Calculated properties

r2SCAN+U run on rhombohedral Co2CrAsO6 (R3) finished: density = 5.71 g/cm³
r2SCAN run on tetragonal MnGaGe (P4/nmm) finished: density = 6.75 g/cm³, energy above competing phases = 41 meV/atom, cohesive energy = 3.43 eV/atom, states at Fermi level = 0.43 per eV per atom
r2SCAN+U run on Ca2CoFeO6 (R-3) finished: density = 4.57 g/cm³, energy above competing phases = 59 meV/atom
r2SCAN+rVV10 run on orthorhombic titanium(III) oxychloride (Pmmn) finished: density = 3.26 g/cm³, energy above competing phases = 6 meV/atom, cohesive energy = 5.70 eV/atom [experiment: density = 3.14 g/cm³ (FeOCl type, 293 K, pycnometry)]
r2SCAN+rVV10 run on monoclinic WXeBr6 (C2/c), nonmagnetic calculation finished: density = 5.01 g/cm³, cohesive energy = 2.64 eV/atom
r2SCAN run on hexagonal GdHS (P-6m2) finished: density = 6.71 g/cm³, cohesive energy = 4.84 eV/atom
PBE run on orthorhombic trisodium phosphate (Pmn21) finished: density = 2.41 g/cm³, energy above competing phases = -137 meV/atom, cohesive energy = 4.57 eV/atom [experiment: Na3PO4 (P-421c): cohesive energy = 3550.7 kJ/mol, or 4.6 eV per atom (enthalpy of atomisation at 298.15 K)]
r2SCAN run on tetragonal LuCoC (P42/mmc) finished: density = 9.54 g/cm³, states at Fermi level = 0.49 per eV per atom
r2SCAN+rVV10 run on tetragonal CsSr2Cl5 (P4/mmm) finished: density = 2.33 g/cm³, energy above competing phases = 182 meV/atom, cohesive energy = 4.03 eV/atom
r2SCAN+rVV10 run on monoclinic RbTeBr5 (C2) finished: density = 4.30 g/cm³, cohesive energy = 2.38 eV/atom
r2SCAN run on Sr2FeTaO6 (P21/c) finished: density = 6.74 g/cm³, energy above competing phases = -33 meV/atom, cohesive energy = 6.27 eV/atom
r2SCAN+U run on cubic barium cobaltite finished: density = 6.62 g/cm³, energy above competing phases = 175 meV/atom, states at Fermi level = 0.36 per eV per atom [experiment: BaCoO3 (BaNiO3 type, P63/mmc): density = 6.1 g/cm³]
r2SCAN+rVV10 run on tetragonal RbFeSe2 (I-42d) finished: density = 4.22 g/cm³, energy above competing phases = 89 meV/atom, cohesive energy = 3.63 eV/atom
r2SCAN run on AgTaSe3 (Cmcm) finished: density = 8.17 g/cm³, energy above competing phases = 41 meV/atom, states at Fermi level = 0.03 per eV per atom
r2SCAN run on orthorhombic Fe5CoB2 (Amm2) finished: density = 7.51 g/cm³, energy above competing phases = 31 meV/atom, cohesive energy = 5.26 eV/atom, states at Fermi level = 0.33 per eV per atom
r2SCAN run on orthorhombic AgAu2Zn (Pmmn) finished: density = 14.23 g/cm³, cohesive energy = 2.93 eV/atom, states at Fermi level = 0.266 per eV per atom